DFT results

According to r2SCAN ΔSCF, a Zn atom (neighbours O at 1.91, 1.91 and 1.95 Å; H at 1.83 Å; nearest metal In at 3.00 Å; 1.83 Å from the defect) at an O vacancy holding one H (charge +1; as H on metal; the missing O was bonded to 2 In and 2 Zn; nearest metals Zn at 1.9 Å, In at 2.1 Å, In at 2.3 Å, Zn at 2.9 Å and Zn at 3.5 Å) in In-Zn-O in the amorphous phase (In:Zn at. ratio 1:2) (remark: not checked against measurements; a learned potential made the glass; without the cell's charged background, about 0.2 eV higher per unit of positive charge) has a core-level Zn 2p binding-energy shift (relative to its element's mean in the defect-free film) of 0.38 eV.

According to LDA on rescaled PBEsol geometries, the step running along the [011] direction on the (100) facet of Cu (copper) (Fm-3m, #225) (non-reconstructed (5 -1 1) vicinal slab, 1 ML step height, 6.3 Å terrace width) (remark: rough, as it depends on the slab's thickness; such dipoles came out smaller than the few measured ones) has a step dipole moment per period (positive if it lowers the work function) of 0.030 D.

At the scalar-relativistic MP2 level, an isolated pair of neutral Ni and Zn atoms (lowest electronic state found, relative to the separate atoms) (remark: not checked against measurements) shows an interaction energy (1.3 Å apart) of 19.70 eV and an interaction energy (2.2 Å apart) of -1.430 eV.

According to ωB97M-V//ωB97X-D3(BJ), the gas-phase dissociative electron attachment e⁻ + GeCl2(OMe2) → GeCl(OMe2) + Cl⁻ (remark: not checked against measurements) has a thermochemical threshold energy at 0 K of 0.57 eV.

At the r2SCAN level, an O atom (bonded to 2 In and 2 Zn; 3.13 Å from the defect) at interstitial H (charge +1; as a hydroxyl; nearest metals Zn at 2.5 Å, Zn at 2.5 Å, Zn at 2.5 Å, Zn at 2.6 Å and Zn at 2.7 Å) in In-Zn-O in the amorphous phase (In:Zn at. ratio 1:3) (remark: not checked against measurements; a learned potential made the glass; without the cell's charged background, about 0.2 eV higher per unit of positive charge; with the core hole its sign may differ) shows an initial-state O 1s binding-energy shift (relative to its element's mean in the defect-free film) of -0.14 eV and an initial-state O 1s binding-energy shift (relative to the same atom without the defect) of 0.07 eV.

At the r2SCAN level, wurtzite AlN co-doped with Zn (8.33% of cation sites) and Ti (8.33% of cation sites) (zero external stress, random alloy modelled by one Al40Zn4Ti4N48 SQS, no domain walls) (remark: not checked against measurements) shows an elastic constant C11 of 372 GPa, an elastic constant C12 of 142 GPa, an elastic constant C13 of 114 GPa, an elastic constant C33 of 331 GPa and an elastic constant C44 of 110 GPa.

At the r2SCAN level, an In atom (bonded to 6 O at 2.09 to 2.45 Å) in amorphous InGaZnO4 cooled from the melt at 270 K/ps (no defects, quench #1) (remark: such values missed their lab check, which had only other elements; a learned potential made the glass) shows a quadrupole coupling C_Q of ¹¹⁵In of 187 MHz and a field-gradient asymmetry η of 0.68.

At the r2SCAN+rVV10//rev-vdW-DF2 level, the reaction Ru(tmm)(CO)2* → Ru(CO)2* + tmm* on Ru(0001) precovered with 9.8 O per nm² (1.02 nm² cell, tmm: trimethylenemethane) (remark: this method puts whole depositions too far uphill) shows a reaction energy (each species adsorbed separately) of -0.77 eV.

According to ωB97M-V//r2SCAN+rVV10, the ligand transfer F* + AlCl(CH3)2 → Cl* + AlF(CH3)2, which hands Cl to a top Zr atom (originally bonded to 6 F) on β-ZrF4(100) (1.54 nm² cell) (remark: r2SCAN+rVV10 missed its lab check on barriers; a higher saddle may lie on the way; a lower path may exist) has an activation barrier (from the adsorbed state) of 0.28 eV, a transition-state energy (relative to the separated reactants) of -1.46 eV, a reverse barrier (from the adsorbed products) of 0.22 eV and an overall barrier (largest rise from any state to a later one, desorption included) of 1.80 eV.

According to r2SCAN on r2SCAN+rVV10 geometries, wurtzite GaN with a gallium vacancy at a 180° domain wall on the (10-10) plane (zigzag IDB*, defect charge -3 e, 1 defect/99 Å² of domain wall) (remark: not checked against measurements; uncorrected for its images' field, which can attract the wall) has a binding energy to the wall (positive if they attract) of 0.616 eV and a size of its energy difference between the two domains of 0.000 eV.

At the transition-state theory on rev-vdW-DF2//r2SCAN+rVV10 level, HfCl4 adsorbed on a full inhibitor layer of trimethoxy(propyl)silane (bound by Si(nPr)(OMe)3 + H* → SiC5H13O2* + CH4O; 2.8 per nm²) on amorphous SiO2 with 4.1 OH per nm² (1.45 nm² cell) (remark: not checked against measurements; one patch of a glass that a learned potential made; the slab has a lower form; with estimated vibrations) shows a Arrhenius activation energy of molecular desorption (250 °C) of 0.79 eV, a log10 of the rate constant of molecular desorption in s⁻¹ (150 °C) of 9.6, a log10 of the rate constant of molecular desorption in s⁻¹ (250 °C) of 11.4 and a log10 of the rate constant of molecular desorption in s⁻¹ (350 °C) of 12.6.

At the CCSD(T)//ωB97X-D3(BJ) level, gaseous SiH2Ph (name: dihydrido(phenyl)silicon) (remark: not checked against measurements) shows a vertical ionization energy of 7.50 eV, an adiabatic ionization energy of 6.80 eV, a vertical electron affinity of 1.04 eV, an adiabatic electron affinity of 1.51 eV and an anion vertical detachment energy of 1.95 eV.